DFT results

Within transition-state theory on HSE06-D3(BJ)//r²SCAN+rVV10, the etch step (*O)3SiF + Cl2(g) → (*O)2SiClF + *OCl (Cl2 breaking the Si-O back bond) on α-cristobalite SiO2(101) surface with 4.9 single silanols/nm² (periodic slab with a lateral area of 1.63 nm²) (remark: r2SCAN+rVV10 missed its lab check on barriers; a lower path may exist) is found to have a log₁₀ of the barrier-crossing rate (s⁻¹ per free site) from the gas phase at 25 °C and 1 Torr of -55.4, a log₁₀ of the barrier-crossing rate (s⁻¹ per free site) from the gas phase at 250 °C and 1 Torr of -30.5, a log₁₀ of the barrier-crossing rate (s⁻¹ per free site) from the gas phase at 600 °C and 1 Torr of -17.1, a base-10 logarithm of the first-order rate constant in s⁻¹ for reaction of the adsorbed reactant at 25 °C of -50.7, a base-10 logarithm of the first-order rate constant in s⁻¹ for reaction of the adsorbed reactant at 250 °C of -23.6 and a base-10 logarithm of the first-order rate constant in s⁻¹ for reaction of the adsorbed reactant at 600 °C of -9.2.
The etch step (*Ge)(*Si)(*SiH)GeH + H2O(g) → (*Si)(*SiH)GeH(OH) + *GeH (H2O breaking the Ge-Ge back bond) on Si0.5Ge0.5(100)-(2×1), with one H on each dimer atom (at the Ge that starts bonded to H at 1.54, Si at 2.40, Si at 2.46 and Ge at 2.44 Å, whose 2.44 Å bond breaks, 1.22 nm² cell) was studied in transition-state theory on rev-vdW-DF2//r²SCAN+rVV10 (remark: r2SCAN+rVV10 missed its lab check on barriers; one random arrangement of the alloy), where its log₁₀ of the barrier-crossing rate (s⁻¹ per free site) from the gas phase at 25 °C and 1 Torr equals -21.3, its log₁₀ of the barrier-crossing rate (s⁻¹ per free site) from the gas phase at 250 °C and 1 Torr equals -11.2, its log₁₀ of the barrier-crossing rate (s⁻¹ per free site) from the gas phase at 600 °C and 1 Torr equals -5.6, its base-10 logarithm of the first-order rate constant in s⁻¹ for reaction of the adsorbed reactant at 25 °C equals -15.2 and its base-10 logarithm of the first-order rate constant in s⁻¹ for reaction of the adsorbed reactant at 250 °C equals -3.9.
Within transition-state theory on rev-vdW-DF2//r²SCAN+rVV10, the etch step (*Ge)SiH3 + HCl(g) → *GeH + SiH3Cl(g) (HCl breaking the last Si-Ge back bond) on (111) surface of germanium with every outermost atom terminated by a single hydrogen atom (periodic slab with a lateral area of 1.25 nm²) (remark: r2SCAN+rVV10 missed its lab check on barriers) is found to have a log₁₀ of the barrier-crossing rate (s⁻¹ per free site) from the gas phase at 25 °C and 1 Torr of -16.1, a log₁₀ of the barrier-crossing rate (s⁻¹ per free site) from the gas phase at 250 °C and 1 Torr of -8.3, a log₁₀ of the barrier-crossing rate (s⁻¹ per free site) from the gas phase at 600 °C and 1 Torr of -4.0, a base-10 logarithm of the first-order rate constant in s⁻¹ for reaction of the adsorbed reactant at 25 °C of -9.6 and a base-10 logarithm of the first-order rate constant in s⁻¹ for reaction of the adsorbed reactant at 250 °C of -0.8.
The etch step SF6(g) → 3 F (each on 1 Al) + SF3 (near the surface, with no covalent bond to it), where the SF3 is held as a cation (SF6 breaking its S-F bond) on Al2O3(0001) (α phase, bare surface) (lateral cell area of 1.37 nm²) was studied in transition-state theory on HSE06-D3(BJ)//r²SCAN+rVV10 (remark: not checked against measurements; a spin crossing wasn't calculated; the saddle may be that of another motion), where its log10 r (r in s⁻¹ per free site) from the gas phase at 1 Torr, 25 °C equals -16.2, its log10 r (r in s⁻¹ per free site) from the gas phase at 1 Torr, 250 °C equals -7.5, its log10 r (r in s⁻¹ per free site) from the gas phase at 1 Torr, 600 °C equals -2.6, its log10 of the first-order rate constant in s⁻¹ for reaction of the adsorbed reactant at 25 °C equals -11.7, its log10 of the first-order rate constant in s⁻¹ for reaction of the adsorbed reactant at 250 °C equals -0.5 and its log10 of the first-order rate constant in s⁻¹ for reaction of the adsorbed reactant at 600 °C equals 5.6.
The reaction GeH4(g) + H* → GeH3* + H2(g) (exchange with a surface group; the molecule's Ge atom gives one of its own H atoms to the leaving group, and takes the surface's) at a surface N atom on H-covered AlN(000-1) (θ(H) = 3/4 of atop sites, 1.00 nm² surface cell) was studied in transition-state theory on rev-vdW-DF2//r²SCAN+rVV10 (remark: not checked against measurements; a lower path may exist), where its log10 of the barrier-crossing rate in s⁻¹ per vacant site from the gas phase at 1100 °C and 1 Torr equals -1.3, its log10 of the barrier-crossing rate in s⁻¹ per vacant site from the gas phase at 1350 °C and 1 Torr equals 0.0, its log10 of the barrier-crossing rate in s⁻¹ per vacant site from the gas phase at 1600 °C and 1 Torr equals 1.1, its log k (k in s⁻¹) for crossing the barrier from an intermediate, 1100 °C equals 3.7, its log k (k in s⁻¹) for crossing the barrier from an intermediate, 1350 °C equals 5.3 and its log k (k in s⁻¹) for crossing the barrier from an intermediate, 1600 °C equals 6.4.
The etch step (*N)SiF3 + HCl(g) → *NH + SiClF3(g) (HCl breaking the last Si-N back bond; once the site has reacted with 2 HF) on β-Si3N4(0001) surface with 6.0 F atoms and 6.0 NH groups per nm² (periodic slab with a lateral area of 1.50 nm²) was studied in transition-state theory on RPBE//r²SCAN+rVV10 (remark: r2SCAN+rVV10 missed its lab check on barriers), where its log₁₀ of the barrier-crossing rate (s⁻¹ per free site) from the gas phase at 25 °C and 1 Torr equals -22.1, its log₁₀ of the barrier-crossing rate (s⁻¹ per free site) from the gas phase at 250 °C and 1 Torr equals -11.6 and its log₁₀ of the barrier-crossing rate (s⁻¹ per free site) from the gas phase at 600 °C and 1 Torr equals -6.0.
The reaction B(CH3)3(g) → B(CH3)2* + CH3* (dissociative adsorption; the two halves go to the two atoms of one dimer) at whichever two nearby dimer atoms give the lowest path (bare Si and bare Si) on adsorbate-free Si(001)-(2 × 1) (periodic cell with a 2.36 nm² cross section) was studied in transition-state theory on r²SCAN+rVV10 (remark: this method missed its lab check on barriers), where its log10 of the barrier-crossing rate in s⁻¹ per vacant site from the gas phase at 400 °C and 1 Torr equals 2.7, its log10 of the barrier-crossing rate in s⁻¹ per vacant site from the gas phase at 600 °C and 1 Torr equals 2.1, its log10 of the barrier-crossing rate in s⁻¹ per vacant site from the gas phase at 800 °C and 1 Torr equals 1.8, its log10 of the barrier-crossing rate in s⁻¹ per vacant site from the gas phase at 1000 °C and 1 Torr equals 1.6, its log10 of the first-order rate constant in s⁻¹ for barrier crossing from the adsorbed state at 400 °C equals 10.7 and its log10 of the first-order rate constant in s⁻¹ for barrier crossing from the adsorbed state at 600 °C equals 11.0.
Within transition-state theory on rev-vdW-DF2//r²SCAN+rVV10, the reaction O-H* + ZnEt2 → O-ZnEt* + C2H6 (first ligand exchange) on GaAs(110) with Ga-OH and As-H surface groups, one on each top Ga and As atom (1.35 nm² slab cell) (remark: r2SCAN+rVV10 missed its lab check on barriers) is found to have a log10 r (r in s⁻¹ per free site), from the gas phase at 1 Torr and 100 °C of -2.1, a log10 r (r in s⁻¹ per free site), from the gas phase at 1 Torr and 200 °C of -1.8, a log10 r (r in s⁻¹ per free site), from the gas phase at 1 Torr and 300 °C of -1.6, a log10 r (r in s⁻¹ per free site), from the gas phase at 1 Torr and 400 °C of -1.5, a log₁₀ of the first-order rate constant for reaction from the adsorbed state, in s⁻¹, at 100 °C of 2.9 and a log₁₀ of the first-order rate constant for reaction from the adsorbed state, in s⁻¹, at 200 °C of 4.8.
Within transition-state theory on RPBE//r²SCAN+rVV10, the reaction B(CH3)3(g) → B(CH3)2* + CH3* (dissociative adsorption) at two neighbouring top atoms (bare C and bare C) on diamond (111) face with all other surface sites capped by H atoms (0.88 nm² slab cell) (remark: r2SCAN+rVV10 missed its lab check on barriers; a spin crossing wasn't calculated; a structure isn't fully relaxed; its electronic state is in doubt) is found to have a log10 r (r in s⁻¹ per free site), from the gas phase at 1 Torr and 700 °C of -7.8, a log10 r (r in s⁻¹ per free site), from the gas phase at 1 Torr and 900 °C of -6.6 and a log10 r (r in s⁻¹ per free site), from the gas phase at 1 Torr and 1100 °C of -5.7.
Within transition-state theory on RPBE//r²SCAN+rVV10, the reaction O-GaMe2* + H2O → O-GaMe(OH)* + CH4 (co-reactant's ligand exchange; following O-H* + GaMe3 → O-GaMe2* + CH4; the grafted Ga is bonded to one O and one OH of the surface) on hydroxylated monoclinic HfO2(-111), with 2.3 terminal OH and 2.3 bridging OH per nm² (1.31 nm² cell) (remark: r2SCAN+rVV10 missed its lab check on barriers; a higher saddle may lie on the way; the barrier may be largely the molecule's release from another site) is found to have a log10 of the barrier-crossing rate in s⁻¹ per vacant site from the gas phase at 300 °C and 1 Torr of -2.3, a log10 of the barrier-crossing rate in s⁻¹ per vacant site from the gas phase at 400 °C and 1 Torr of -1.8, a log10 of the first-order rate constant in s⁻¹ for barrier crossing from the adsorbed state at 100 °C of -2.3, a log10 of the first-order rate constant in s⁻¹ for barrier crossing from the adsorbed state at 200 °C of 0.8, a log10 of the first-order rate constant in s⁻¹ for barrier crossing from the adsorbed state at 300 °C of 2.9 and a log10 of the first-order rate constant in s⁻¹ for barrier crossing from the adsorbed state at 400 °C of 4.3.
Within transition-state theory on RPBE//r²SCAN+rVV10, the reaction O-H* + SnCl4 → O-SnCl3* + HCl (first ligand exchange) on β-Ga2O3(010), hydroxylated, terminal OH 5.8 nm⁻², bridging OH 5.8 nm⁻² (1.37 nm² slab cell) (remark: r2SCAN+rVV10 missed its lab check on barriers) is found to have a log10 r (r in s⁻¹ per free site), from the gas phase at 1 Torr and 300 °C of -10.3, a log10 r (r in s⁻¹ per free site), from the gas phase at 1 Torr and 400 °C of -8.9, a log₁₀ of the first-order rate constant for reaction from the adsorbed state, in s⁻¹, at 100 °C of -4.1 and a log₁₀ of the first-order rate constant for reaction from the adsorbed state, in s⁻¹, at 200 °C of -0.6.
Within transition-state theory on ωB97M-V//r²SCAN+rVV10, the reaction NH3(g) → NH2* + H* (dissociative adsorption; NH2 goes to the B atom and H to the N atom) at two bonded surface atoms (bare B and bare N) on clean (10-10)-oriented GaN surface (1.32 nm² slab cell) (remark: r2SCAN+rVV10 missed its lab check on barriers; a higher saddle may lie on the way) is found to have a log10 r (r in s⁻¹ per free site), from the gas phase at 1 Torr and 700 °C of 1.3, a log10 r (r in s⁻¹ per free site), from the gas phase at 1 Torr and 900 °C of 1.6 and a log10 r (r in s⁻¹ per free site), from the gas phase at 1 Torr and 1100 °C of 1.8.
The ligand transfer F* + B(CH3)3 → CH3* + BF(CH3)2, which hands CH3 to a top Zr atom (originally bonded to 6 F) on β-ZrF4(-111) (1.80 nm² cell) was studied in transition-state theory on r²SCAN+rVV10 (remark: this method missed its lab check on barriers; a lower path may exist; the products lie above the transition state), where its log10 r (r in s⁻¹ per free site) from the gas phase at 1 Torr, 150 °C equals -8.4, its log10 r (r in s⁻¹ per free site) from the gas phase at 1 Torr, 250 °C equals -6.9, its log10 r (r in s⁻¹ per free site) from the gas phase at 1 Torr, 350 °C equals -5.8, its log10 of the first-order rate constant in s⁻¹ for reaction of the adsorbed reactant at 150 °C equals -0.9, its log10 of the first-order rate constant in s⁻¹ for reaction of the adsorbed reactant at 250 °C equals 1.3 and its log10 of the first-order rate constant in s⁻¹ for reaction of the adsorbed reactant at 350 °C equals 2.7.
The ligand transfer Cl* + HBr → Br* + HCl, which hands Br to a top Cu atom (originally bonded to 3 Cl) on (110) facet of CuCl (lateral cell area of 1.60 nm²) was studied in transition-state theory on HSE06-D3(BJ)//r²SCAN+rVV10 (remark: r2SCAN+rVV10 missed its lab check on barriers; a lower path may exist; the whole slab distorted, so it may not be the real surface), where its log10 r (r in s⁻¹ per free site) from the gas phase at 1 Torr, 150 °C equals 1.7, its log10 r (r in s⁻¹ per free site) from the gas phase at 1 Torr, 250 °C equals 1.8, its log10 r (r in s⁻¹ per free site) from the gas phase at 1 Torr, 350 °C equals 1.9, its log10 of the first-order rate constant in s⁻¹ for reaction of the adsorbed reactant at 150 °C equals 7.0, its log10 of the first-order rate constant in s⁻¹ for reaction of the adsorbed reactant at 250 °C equals 7.9 and its log10 of the first-order rate constant in s⁻¹ for reaction of the adsorbed reactant at 350 °C equals 8.6.
Within transition-state theory on r²SCAN+rVV10, the reaction (O)2Ti(NMe2)2* + H2O → (O)2Ti(NMe2)(OH)* + HNMe2 (co-reactant's ligand exchange; following O-H* + Ti(NMe2)4 → O-Ti(NMe2)3* + HNMe2 and then O-H* + O-Ti(NMe2)3* → (O)2Ti(NMe2)2* + HNMe2; the grafted Ti is bonded to two O of the surface) on anatase TiO2(001) with a terminal hydroxyl coverage of 4.7 OH/nm² (1.28 nm² slab cell) (remark: this method missed its lab check on barriers; the starting fragment isn't quite the equation's) is found to have a log10 r (r in s⁻¹ per free site), from the gas phase at 1 Torr and 200 °C of 3.0, a log10 r (r in s⁻¹ per free site), from the gas phase at 1 Torr and 300 °C of 2.6 and a log10 r (r in s⁻¹ per free site), from the gas phase at 1 Torr and 400 °C of 2.3.
Within transition-state theory on RPBE//r²SCAN+rVV10, the etch step CF4(g) → CF3 (on 2 Ti) + F (on 1 Ti) (CF4 breaking its C-F bond) on pristine TiN(100) surface (lateral cell area of 1.16 nm²) (remark: not checked against measurements) is found to have a log10 r (r in s⁻¹ per free site) from the gas phase at 1 Torr, 25 °C of -16.6, a log10 r (r in s⁻¹ per free site) from the gas phase at 1 Torr, 250 °C of -8.1 and a log10 r (r in s⁻¹ per free site) from the gas phase at 1 Torr, 600 °C of -3.3.